Computed values

According to HSE06, the (010) facet of CdMg₂O₃ (#9) (5.0 Å film) has a calculated minimum direct energy gap of 3.337 eV.

At the SCAN+rVV10 level, gamma-AlTi (#123) shows a DOS near E_F (about ±0.4 eV) of 0.794 states/eV per atom.

According to MS2, neutral Zr on the W site in ordered Zr₀.₅Ti₀.₅WSi₄ (#21) (24-atom cell, from the pure elements) (remark: doubtful: it includes the strain energy of another functional's geometry) has a formation enthalpy of -0.79 eV.

According to HSE06, the (100) facet of In₂TeS₄ (#87) (10.9 Å film) has an electron affinity (EA) of 4.36 eV.

At the r2SCAN+rVV10 level, Pd substituting for Pt in CaLaPt4 (F-43m) (1 in 16) shows a DOS near E_F (about ±0.4 eV) of 0.556 states/eV per atom.

According to PET-OMat-S+D3(BJ) (machine-learned potential), Ga₂In₄Te₃Se₃ (#8) (remark: without LO-TO splitting) has a highest-frequency Γ mode without LO–TO splitting of 244 cm-1.

At the vdW-DF level, CuAl2-type CuIn₂ shows a DOS near E_F (about ±0.4 eV) of 0.426 states/eV per atom.

At the r2SCAN+rVV10 level, PbAt₂ (#166) shows an effective mass of electrons of 0.22 m_e.

At the PBEsol level, Sc2RuNi (Fm-3m) shows a mean atomic volume of 15.5 Å³/atom.

According to EAM (force field), Cu4PtAg4 (I4/mmm) has a G_H of 38.62 GPa, a Young's modulus (Voigt–Reuss–Hill average) of 105.0 GPa, an elastic modulus C11 of 186.4 GPa, an elastic modulus C12 of 74.23 GPa, an elastic modulus C13 of 113.3 GPa and an elastic modulus C33 of 148.8 GPa.

According to HSE12s, the (101) facet of PdCo₂Ti₂ (#127) (9.3 Å film) (remark: doubtful: it includes the strain energy of another functional's geometry) has a specific surface energy of 2.54 J m⁻².

At the rev-vdW-DF2 level, a substitutional Mn impurity at the Mg site in Sn₂Mg (#155) (1 in 8) (remark: doubtful: it includes the strain energy of another functional's geometry) shows a substitution energy of 1.19 eV.

At the optB88-vdW level, a substitutional Ru impurity at the Ir site in IrGe₄ (#152) (1 in 6) (remark: doubtful: it includes the strain energy of another functional's geometry) shows a substitution energy of 0.40 eV.

At the HSE06 level, the (112̄0) facet of ordered Hf₁.₅Zr₀.₅BiP (#156) (9.5 Å film) shows a DOS near E_F (about ±0.2 eV) of 0.336 states/eV per atom.

According to HSE06, the (101) facet of CuHf₄P (#124) (6.0 Å film) has a DOS near E_F (about ±0.2 eV) of 0.670 states/eV per atom.

At the PBEsol level, the (010) facet of ordered Sn₀.₂₅Si₀.₂₅Ge₀.₅ (#26) (14.2 Å film, hydrogen-capped) shows an ionization potential of 4.16 eV.